Computed values

Formula & Space group & Case & Functional & Result \\
\hline
MoNbCN & P-6m2 & molybdenum-site antimony, on 1 of 8 sublattice sites & HSE06 hybrid DFT & energy of substitution 5.49 eV \\
La5Pb3Se & P63/mcm & neutral Pb vacancy, 36-atom cell & r2SCAN meta-GGA & average DOS within approximately ±0.4 eV of the Fermi level 0.792 states/eV per atom \\
PdK2H6 & Fm-3m & - & PET-MAD-S 1.6 (machine-learned potential) & speed of sound (longitudinal, polycrystalline) 3.771 km s⁻¹; isotropic aggregate VS 2.250 km s⁻¹; Debye temperature from elastic constants 302.9 K \\
Ga5PSb4 & Imm2 & (100) surface, 6.3 Å film & sX-LDA & theoretical lowest direct bandgap 0.630 eV \\
Pt2CoFe & Pmmm & (110) surface plane, d_slab = 4.3 Å & DFT (PBEsol) & average DOS within approximately ±0.2 eV of the Fermi level 1.095 states/eV per atom; spin polarization P close to the Fermi level -50.44 %; maximum local spin moment 3.059 μB \\
MoSi2-type AlCr2 & - & - & r2SCAN meta-GGA & average DOS within approximately ±0.4 eV of the Fermi level 0.710 states/eV per atom \\
titanium(IV) oxide-B & - & titanium-site palladium (5-fold site), on 1 of 12 sublattice sites & HSE06 hybrid DFT & unit cell dimension a 12.16 Å; lattice constant b 3.748 Å; unit cell dimension c 6.537 Å; change in average atomic volume 0.644 % \\
Co5V & Cmmm & - & MEAM (force field) & incompressibility 191 GPa \\
Rh5Ti4Sc & P4/mmm & (101) surface plane, d_slab = 11.7 Å & r2SCAN meta-GGA & surface energy per unit area 2.18 J/m² \\
In2Au5Pd & Pbam & - & r2SCAN meta-GGA & E_f -0.21 eV atom⁻¹ \\
W6PtNi & P4/mmm & neutral Pt-on-W antisite (next to 4 Ni and 8 W), 32-atom cell & r2SCAN meta-GGA & average DOS within approximately ±0.4 eV of the Fermi level 0.697 states/eV per atom \\
PbSiGe6 & I-4 & - & DFT (PBEsol) & E_f 0.11 eV atom⁻¹ \\
NiPt2 & I41/amd & (001) surface plane, d_slab = 5.7 Å & vdW-DF-C09 & work function Φ 5.35 eV \\
CaCsSbCl6 & P312 & (11-20) surface plane, d_slab = 3.5 Å & DFT (PBEsol) & ionisation energy 6.62 eV \\
Al2B4N3P3 & C222 & neutral vacant nitrogen site (next to 2 B), supercell size: 48 atoms & r2SCAN meta-GGA & cell spin magnetic moment 0.926 μB; maximum local spin moment 0.103 μB \\
Cu2YSb2S2O4 & I4/mmm & neutral vacant copper site, 44-atom host supercell, chemical potentials taken from the elemental phases & r2SCAN+D3(BJ) & defect formation enthalpy ΔHf 1.04 eV \\
ordered Rb1.5Na0.5WO4 & P-3m1 & oxygen-site chlorine (2-fold site), on 1 of 24 sublattice sites & r2SCAN meta-GGA & energy of substitution 2.91 eV \\
Mn4NbP2 & P42/mnm & (001) surface plane, d_slab = 9.0 Å & HSE06 hybrid DFT & work function Φ 4.26 eV \\
Fr3As & P63/mmc & (0001) surface plane, d_slab = 22.7 Å & r2SCAN meta-GGA & average DOS within approximately ±0.2 eV of the Fermi level 0.659 states/eV per atom \\
Pd3S & Cmcm & - & v2-sregTM & theoretical energy gap 0.00 eV \\
TiZnIn2 & P4/mmm & - & DFT (PBEsol) & average DOS within approximately ±0.4 eV of the Fermi level 0.411 states/eV per atom \\
TiAl3 & I4/mmm & Fe substituting for Al (site 2 of 5), 8.33% Fe & DFT (PBEsol) & unit cell dimension a 3.840 Å; unit cell dimension c 32.96 Å; ⟨d⟩ from the doped site to its 12 NNs 2.707 Å; change in average atomic volume -2.060 % \\
mercury polonide & P3121 & (10-10) surface plane, d_slab = 5.3 Å & HSE06 hybrid DFT & conduction band minimum below the vacuum level 3.82 eV \\
delafossite CoPdO2 & - & cobalt-site scandium, on 1 of 7 sublattice sites & OFR2 & average DOS within approximately ±0.4 eV of the Fermi level 0.271 states/eV per atom \\